LiTi2Ta2N5 (R-3m)
functional: DFT-r2SCAN
shear modulus: 131 GPa
Young's modulus: 328 GPa

trirutile-type nickel(II) antimonate
functional: r²SCAN+U
net moment: 0.00 μB/atom

triclinic Nb<sub>2</sub>S<sub>4</sub>Sb<sub>3</sub> (P-1, triclinic), (0 0 1) face
functional: r²SCAN+D4
surface energy: 0.15 J/m2

trigonal NaPt<sub>8</sub> (P-3m1, trigonal)
functional: DFT-PBEsol
volume: 15.0 Å³/atom

orthorhombic In<sub>2</sub>Ni<sub>2</sub>O<sub>7</sub> (Imma, orthorhombic)
functional: DFT-r2SCAN
density: 6.90 g/cm³
energy above competing phases: 68 meV/atom
cohesive energy: 4.38 eV/atom

orthorhombic K<sub>5</sub>N<sub>5</sub>OTi<sub>3</sub> (Ima2, orthorhombic)
functional: DFT-r2SCAN
energy of formation: -1.19 eV/atom

monoclinic As<sub>3</sub>NTh (P2<sub>1</sub>/m, monoclinic)
functional: r²SCAN+rVV10
energy of formation: -0.86 eV/atom

Sn3Te4 (R-3m)
functional: r²SCAN+rVV10
volume: 31.9 Å³/atom

Ac2O3 (P21/m), (101) surface
functional: r²SCAN+rVV10
surface energy: 0.81 J/m2

CaLaAsTe (P42/mmc)
functional: r²SCAN+rVV10
net moment: 0.00 μB/atom

orthorhombic Ge<sub>3</sub>Sc<sub>2</sub>Zr (Cmcm, orthorhombic)
functional: DFT-r2SCAN
bulk modulus: 108 GPa

B5C2N5 (Cc)
functional: DFT-HSE06
calculated least direct gap: 1.85 eV

tetragonal CdGaGeInN<sub>4</sub> (I-4, tetragonal)
functional: DFT-r2SCAN
volume: 13.2 Å³/atom

tetragonal P<sub>2</sub>Ru<sub>2</sub>Tl (I4/mmm, tetragonal)
functional: DFT-r2SCAN
net moment: 0.00 μB/atom

Ti3Hg2B4 (Immm)
functional: DFT-r2SCAN
density: 8.74 g/cm³
energy above competing phases: 113 meV/atom
cohesive energy: 5.07 eV/atom
states at Fermi level: 0.34 per eV per atom

orthorhombic CoGaMgO<sub>4</sub> (Imma, orthorhombic), (0 0 1) face
functional: DFT-r2SCAN
adsorption energy of CO on a metal or metalloid ion: -1.43 eV

W3TeS5 (Cmc21)
functional: DFT-HSE06
calculated band gap: 1.35 eV

orthorhombic hafnium digermanide (Cmcm, orthorhombic)
functional: DFT-r2SCAN
energy of formation: -0.49 eV/atom

tetragonal Cu<sub>2</sub>Ge<sub>2</sub>N<sub>2</sub>SrTh (P4mm, tetragonal)
functional: DFT-r2SCAN
density: 7.92 g/cm³
cohesive energy: 4.85 eV/atom
states at Fermi level: 0.214 per eV per atom

tetragonal AgHf<sub>2</sub>Te (P4/nmm, tetragonal)
functional: DFT-r2SCAN
net moment: 0.00 μB/atom

NaGdCd10O8S4 (P1)
functional: DFT-r2SCAN
bulk modulus: 64 GPa

Y2Ti(AsF6)4F6 (C2/m)
functional: DFT-r2SCAN
energy above competing phases: 8 meV/atom

monoclinic Dy<sub>4</sub>Ge<sub>6</sub>Mg<sub>7</sub> (C2/m, monoclinic), (0 0 1) face
functional: DFT-r2SCAN
surface energy: 1.04 J/m2

LiGeSe2 (P21/c)
functional: r²SCAN+D4
shear modulus: 13 GPa
Young's modulus: 34 GPa